Calculated properties

With HSE06 on r²SCAN geometries, we obtain for an O atom (bonded to 1 In and 3 Zn; 3.37 Å from the defect) at an O vacancy (charge 0; the missing O was bonded to 1 In, 1 Ga and 2 Zn; nearest metals Ga at 1.5 Å, Zn at 1.7 Å, In at 2.3 Å, Zn at 2.6 Å and Zn at 3.3 Å) in a-InGaZnO$_4$ (remark: such values missed their lab check; a learned potential made the glass; the sign means little, as η is near 1) a C_Q (e²qQ/h) of ¹⁷O of -2.01 MHz.